Simulation summary

- MgRuO4 (magnesium ruthenium oxide), slab cut parallel to the (001) plane, about 10 Å thick (on the ordered crystal's own axes), with Se for the outermost O: DFT-r2SCAN total magnetic moment per atom 0.17 Bohr magnetons per atom
- Ca3RhZn3 (P-1), Ga substituting for Zn (3-fold site), 1 in 12: DFT-r2SCAN electronic density of states near the Fermi level (within about 0.4 eV) 0.570 states/eV per atom
- LaAlGe2 (lanthanum aluminum germanide), slab cut parallel to the (001) plane, about 7 Å thick (on the ordered crystal's own axes): HSE12s+SOC (remark: doubtful: this k-mesh is coarse for a metal) workfunction 3.72 eV
- intermetallic BaCaSn (Pnma, No. 62), (010) surface plane, 7.9 Å film: DFT-PBEsol CBM depth below vacuum 3.01 eV
- In2Ga2S3Se (Cm, No. 8), 2D sheet, 2 layers: r²SCAN+D3(BJ) (remark: doubtful) E_vac − E_VBM 6.23 eV
- intermetallic MnFe3Co3 (R3m, No. 160): DFT-r2SCAN electronic density of states near the Fermi level (within about 0.2 eV) 0.785 states/eV per atom, spin polarization near the Fermi level -60.14 %, largest on-site spin moment 3.383 Bohr magnetons
- MgInVCl6 (magnesium indium vanadium chloride) (P312, No. 149), neutral Cl-site vacancy, 27-atom cell: DFT-PBEsol electronic density of states near the Fermi level (within about 0.4 eV) 0.435 states/eV per atom, spin polarization near the Fermi level 100 %, cell spin magnetic moment 7 Bohr magnetons, largest on-site spin moment 2.013 Bohr magnetons
- LaRhPdP2 (lanthanum rhodium palladium phosphide) (P4/nmm, No. 129), (100) surface plane, 8.4 Å film: r²SCAN+SOC γ_surf 1.23 J/m²
- intermetallic Zr2Ni2Au (P4/mbm, No. 127), (101) surface plane, 10.4 Å film: EAM (force field) γ_surf 1.86 J/m²
- intermetallic ScPd, slab cut parallel to the (110) plane, about 9 Å thick: DFT-r2SCAN workfunction 2.71 eV
- intermetallic CaAgZn4 (F-43m, No. 216), Sr-for-Ca substitution, 1 in 4: WC (remark: doubtful: it includes the strain energy of another functional's geometry) ΔE_sub 0.56 eV
- Hf2NiGe2 (hafnium nickel germanide) (C2/m, No. 12): DFT-PBEsol min. optical phonon freq. at Γ (imag. as negative) 79.18 1/cm
- Zr3Ti4NiSi8 (zirconium titanium nickel silicide) (Pm, No. 6): r²SCAN+rVV10 (remark: doubtful: the average over energy may be far from the value at the Fermi level itself, and can even change the other way) electronic density of states near the Fermi level (within about 0.4 eV) 0.442 states/eV per atom
- HfNiGe (hafnium nickel germanide) (Pnma, No. 62), (100) surface plane, 12.9 Å film: r²SCAN+rVV10 electronic density of states near the Fermi level (within about 0.2 eV) 0.415 states/eV per atom
- YPd2Zn5 (C2/m): PET-MAD-S 1.6 (machine-learned potential) atomic volume 16.9 A^3/atom
- V2Mo2Si7Ge (Cm): rSCAN theoretical E_g 0.00 eV